Calculated properties

GaP0.933N0.067 [P63mc], random alloy | r2SCAN | E_form -0.48 eV/atom
C22H24O16Sm2 [P-1, #2] | r2SCAN+rVV10 | E_form -0.84 eV/atom
Pb0.867Cu0.133S [Fm-3m], random alloy | r2SCAN+rVV10 (remark: The cell didn't keep the structure that is given, since its atoms moved up to 1.4 Å from their sites, so its values are those of a distorted form) | E_form -0.55 eV/atom
Sc6N5 [C2/m, #12] | r2SCAN | E_form -2.00 eV/atom